DFT results

NbAlBa₂O₆ (Fm3̄m), +2% biaxial strain in (111), no Poisson relaxation by LDA -> computed lowest direct bandgap 2.985 eV
HfSnS4 (C2/m), +3% biaxial strain in the (100) plane by HSE06+D3 -> average volume per atom 24 Å^3/atom
Hf3Ni (Cmcm) by r2SCAN -> E_f -0.2 eV/atom
CF4 (C2/c), at 8 GPa by vdW-DF-C09 -> lowest Γ-point phonon frequency excluding acoustic modes (imaginary reported as negative) 98.67 1/cm
Pt₇Ta (Fm3̄m) by PET-MAD-S 1.6 (machine-learned potential) -> lowest Γ-point phonon frequency excluding acoustic modes (imaginary reported as negative) 53.77 1/cm
NbZr₂HfO₈ (I4/mmm) by PBEsol -> average volume per atom 11 Å^3/atom
C4F6 (R-3m) by r2SCANh -> computed energy band gap 7.4 eV
Ca2CdSb2 (Cmc21) by HSE12s -> computed lowest direct bandgap 1.137 eV